We ran rev-vdW-DF2 on 4H-SiC (P63mc before relaxation) and found that its ΔE (vs. P3m1 phase) is -826.5 meV per atom.
When ordered Si0.5Ge0.5 (space group P63/mmc, no. 194) is calculated with DFT (LDA) (remark: doubtful: it includes the strain energy of another functional's geometry), the ΔE (vs. P3m1 phase) is 262.9 meV per atom.
We ran PBE+D3(BJ) on wurtzite ZnS (space group P63mc, no. 186) (remark: doubtful: it includes the strain energy of another functional's geometry) and found that its ΔE (vs. P3m1 phase) is 2.86 meV per atom.
When ordered Sn0.5Ge0.5 (space group F-43m, no. 216) is calculated with MS2 (remark: doubtful: it includes the strain energy of another functional's geometry), the ΔE (vs. P3m1 phase) is -52.04 meV per atom.